First-principles data

With r2SCAN0, we obtain for monoclinic SrV2O6 (C2/m, No. 12) a calculated lowest direct bandgap of 5.136 eV.
With HISS, we obtain for Ca3Ag2Zn2P4 (P-3m1) (remark: doubtful) a calculated lowest direct bandgap of 0.367 eV.
With HISS, we obtain for Ca3PbS4 (P4/mmm) a calculated lowest direct bandgap of 1.891 eV.
With TASK, we obtain for monoclinic ordered Zn0.25Cd0.75S0.25Se0.5Te0.25 (Cm, No. 8) a calculated lowest direct bandgap of 1.785 eV.
With DFT-HSE06, we obtain for monoclinic LuTaSe4 (P2/c, No. 13) (-2% uniaxial strain along [010]) a calculated lowest direct bandgap of 1.256 eV, an E(ε) − E(0) of 1.954 meV per atom and a uniaxial stress σ (positive in tension) of -1.297 GPa.
With DFT-r2SCAN, we obtain for tetragonal Au2ZnGeS4 (I-42m, No. 121) (on the lattice of Ag2ZnGeS4) (remark: doubtful: the gap is so narrow that the bands may be crossed or inverted) a calculated lowest direct bandgap of 0.017 eV.
With PBEsol+D3(BJ), we obtain for orthorhombic ordered RbLiZn0.5Cd0.5Se2 (C222, No. 21) (on the lattice of Rb2Li2MgZnSe4) a calculated lowest direct bandgap of 1.819 eV.
Calculations on RbKAuAs (P21/m) (-2.25% biaxial strain in the (010) plane) with DFT-HSE06 yield a calculated lowest direct bandgap of 1.583 eV.